Calculated properties

Q: What does r2SCAN ΔSCF give for La on Ca's site in CaF2 (Fm-3m) (charge +1, atom: Ca with 8 F at 2.31 to 2.40 Å, 3.9 Å from the defect) (remark: such values missed their lab check, which had only other elements)?
A: The Ca 2p XPS chemical shift relative to the defect-free host is 0.53 eV, the Ca 2p BE shift due to initial-state effects, relative to the perfect lattice is 0.53 eV and the ΔEB(Ca 2p) due to final-state effects (vs. the pristine host) is 0.00 eV.